DFT results

Formula  Symmetry  Method  Result
Nb4CuAl intermetallic  I422, no. 97  HSE  energy of formation 0.0 eV per atom
LiIn2SbTe2  I-4m2, no. 119  GGA-PBEsol  volume 33 Å³ per atom